Computed values

crystal, symmetry, system, functional, result
Na5BaTaP4, Cc, -, r2SCAN+rVV10, mean Bader charge (Na) 0.82 e; mean Bader charge (Ba) 1.28 e; mean Bader charge (Ta) 1.50 e; mean Bader charge (P) -1.73 e
Ti2PdSi2, P4/mbm, -, DFT (r2SCAN), resistivity times mean free path along worst axis 38.1 ×10⁻¹⁶ Ω m²
Rb2AgVS4, "Fddd, no. 70", -, r2SCAN+rVV10, electron mass (along a) 4.1 m_e; electron mass (along b) 4.5 m_e; electron mass (along c) 8.4 m_e
YVO3, "C2/c, no. 15", -, r2SCAN+U, bulk over shear modulus 2.60; longitudinal sound speed 7.12 km/s; transverse sound speed 3.59 km/s; mean sound speed 4.02 km/s; Debye temperature 532 K; minimum lattice thermal conductivity 1.6 W/(m K)
NaBiCdO4, Imma, -, DFT (r2SCAN), nearest neighbours (Bi–O) 2.05 Å; nearest neighbours (Na–O) 2.26 Å; nearest neighbours (Cd–O) 2.29 Å
Fe10ZnAl5, "I422, no. 97", -, DFT (r2SCAN), nearest neighbours (Fe–Fe) 2.33 Å; nearest neighbours (Zn–Al) 2.33 Å; nearest neighbours (Fe–Al) 2.42 Å
Pt2RhSi, "Fmmm, no. 69", -, DFT (r2SCAN), absorption of a small sphere in water (400 to 700 nm) 12 μm²/μm³; absorption of a small sphere in water (700 to 1350 nm) 3.4 μm²/μm³
Y3AsP2, P-3m1, -, DFT (r2SCAN), resistivity times mean free path along worst axis 100 ×10⁻¹⁶ Ω m²
LiY3Si2O8F2, C2/c, -, DFT (r2SCAN), "electrons per atom (filled shells, Y 4d) 1.1; band centre from the valence band top (filled shells, Y 4d) -2.92 eV; electrons per atom (filled shells, Si 3p) 0.9; band centre from the valence band top (filled shells, Si 3p) -3.66 eV; electrons per atom (filled shells, O 2p) 5.1; band centre from the valence band top (filled shells, O 2p) -2.03 eV"
Ba3Mg4Zn4, "Immm, no. 71", -, DFT (r2SCAN), interband ε2 (3 eV) 6.1; interband ε2 (5 eV) 3.0
Ba2Au7In, "P-4m2, no. 115", -, DFT (r2SCAN), interband ε2 (3 eV) 7.2; interband ε2 (5 eV) 5.6
Au4GaSn, "C2/m, no. 12", Sn-119 Moessbauer spectrometry, DFT (r2SCAN), isomer shift against CaSnO3 or SnO2 (Sn) 2.06 mm/s; quadrupole splitting (Sn) -1.29 mm/s; field gradient Vzz (Sn) 14.4 ×10²¹ V/m²; field gradient's asymmetry (Sn) 0.69
Cs4KZn3F12, "Im-3m, no. 229", -, hybrid DFT (HSE06), computed band gap 0.0 eV
C4H8F2O6Pb2S2, "C2/c, no. 15", -, hybrid DFT (HSE06), computed band gap 5.9 eV
Y5Pd2Pt, "I4/mcm, no. 140", -, DFT (r2SCAN), states at the Fermi level 1.01 per eV per atom
C16H13BF2O3, P-1, -, r2SCAN+rVV10 shifted to the HSE06 gap, computed onset above band gap 0.12 eV; onset of direct absorption at 10 per μm 2.86 eV; direct absorption at 589 nm 0.00 per μm; efficiency of an ideal solar cell 0.5 μm thick by direct absorption 9.6 %